First-principles data

Within PBE, the (010) surface of TiSi (Cmmm) (10.5 Å film) is found to have a surface energy σ of 1.14 J m⁻².
Within PBE+rVV10L, a (001)-oriented rock-salt titanium nitride surface (12.8 Å film) (remark: doubtful: it includes the strain energy of another functional's geometry) is found to have a surface energy σ of 1.57 J m⁻².
Within PBE, a (110)-oriented CoRuSi₂ surface (P4/mmm) (8.2 Å film) is found to have a surface energy σ of 1.12 J m⁻².
The (11-20) surface of wurtzite CdS (P63mc) (10.5 Å film) was studied in LDA, where its surface energy σ equals 0.53 J m⁻².
a (001)-oriented trirutile-type magnesium tantalate surface (13.9 Å film) was studied in PBE, where its surface energy σ equals 1.96 J m⁻².
a (100)-oriented SnGeO₄ surface (Cmmm) (12.9 Å film) was studied in PBE+D3(BJ) (remark: doubtful: it includes the strain energy of another functional's geometry), where its surface energy σ equals 1.28 J m⁻².
Within LDA, the (110) surface of Nb (Im-3m) (7.0 Å film) (remark: doubtful: it includes the strain energy of another functional's geometry) is found to have a surface energy σ of 2.47 J m⁻². Experimentally, Nb (Im-3m) has a mean surface energy of 2.1 J/m² (high temperature, near melting point).
Within LDA, a (110)-oriented zinc-blende cadmium selenide surface (F-43m) (8.7 Å film) is found to have a surface energy σ of 0.48 J m⁻².
a (010)-oriented Al₃CuTi₂ surface (Cm) (5.8 Å film) was studied in r²SCAN (remark: doubtful: it includes the strain energy of another functional's geometry), where its surface energy σ equals 1.91 J m⁻².
a (001)-oriented WCoP surface (Pnma) (13.5 Å film) was studied in PBEsol (remark: doubtful: it includes the strain energy of another functional's geometry), where its surface energy σ equals 2.85 J m⁻².
a (100)-oriented CdBaPF surface (P4/nmm) (6.6 Å film) was studied in r²SCAN, where its surface energy σ equals 0.76 J m⁻².
Within r²SCAN, the (10-10) surface of hcp Al (P63/mmc) (14.8 Å film) (remark: doubtful: it includes the strain energy of another functional's geometry) is found to have a surface energy σ of 0.93 J m⁻². Experimentally, Al (Fm-3m) has a mean surface energy of 1.14 J/m² (in ultra high vacuum or helium).
Within r²SCAN, a (001)-oriented Ni₄Co surface (C2/m) (15.7 Å film) (remark: doubtful: it includes the strain energy of another functional's geometry) is found to have a surface energy σ of 2.60 J m⁻².
Within WC, a (10-11)-oriented Ni₂Fe₃ surface (R-3m) (9.9 Å film) is found to have a surface energy σ of 3.03 J m⁻².
a (311)-oriented CaF2-type platinum dialuminide surface (10.7 Å film) was studied in PBE (remark: doubtful: it includes the strain energy of another functional's geometry), where its surface energy σ equals 1.67 J m⁻².
Within MACE-MPA-0 (machine-learned potential), a (11-20)-oriented SnNiLaH₂ surface (P6₃/mmc) (8.9 Å film) is found to have a surface energy σ of 1.04 J m⁻².
Within LDA, a (100)-oriented NiCoSi₄ surface (Pmmn) (7.6 Å film) (remark: doubtful: it includes the strain energy of another functional's geometry) is found to have a surface energy σ of 1.95 J m⁻².
Within PBE, a (111)-oriented fcc gold surface (9.4 Å film) is found to have a surface energy σ of 0.73 J m⁻². When Au (Fm-3m) is measured, the mean surface energy is 1.37 J/m² (measurement temperature uncertain).
The (010) surface of Ni2CuSn (Ama2) (9.2 Å film) was studied in PBEsol, where its surface energy σ equals 1.42 J m⁻².
a (010)-oriented Hg₃Se₂Te surface (Imm2) (6.8 Å film) was studied in PBE, where its surface energy σ equals 0.16 J m⁻².
Within PET-OMat-S (machine-learned potential), a (010)-oriented Ga₅AsSb₄ surface (Cm) (6.4 Å film) is found to have a surface energy σ of 0.47 J m⁻².
Within PBEsol, a (001)-oriented K2NiF4-type RuBa₂O₄ surface (6.7 Å film) is found to have a surface energy σ of 0.45 J m⁻².
Within PBE, a (11-20)-oriented Al₂PAs surface (R3m) (9.9 Å film) is found to have a surface energy σ of 0.79 J m⁻².
Within r²SCAN, a (001)-oriented Ta₂HfSi₆ surface (C222) (13.3 Å film) is found to have a surface energy σ of 2.50 J m⁻².
Within rigid-ion Morse (force field), a (010)-oriented Zn₃MgO₄ surface (Cm) (4.9 Å film) is found to have a surface energy σ of 1.27 J m⁻².
Within PBEsol, a (001)-oriented InScN₂ surface (I4₁/amd) (6.8 Å film) is found to have a surface energy σ of 1.11 J m⁻².
a (11-20)-oriented Ca₂BaSb₂ surface (P-3m1) (10.2 Å film) was studied in LDA, where its surface energy σ equals 0.68 J m⁻².
Within SevenNet-0 (machine-learned potential), the (0001) surface of alpha-quartz GeO2 (P3221) (7.7 Å film) is found to have a surface energy σ of 0.80 J m⁻².
a (010)-oriented Ti₂SiGe surface (C2/m) (7.3 Å film) was studied in PET-MAD-S 1.6 (machine-learned potential), where its surface energy σ equals 1.65 J m⁻².
a (010)-oriented MoW₂Ta₂ surface (Cm) (4.5 Å film) was studied in EAM (force field), where its surface energy σ equals 2.27 J m⁻².
Within PBEsol, the (110) surface of rock-salt SrTe (Fm-3m) (11.7 Å film) is found to have a surface energy σ of 0.65 J m⁻².
Within EAM (force field), a (110)-oriented FeCo surface (Pm-3m) (7.7 Å film) is found to have a surface energy σ of 1.75 J m⁻².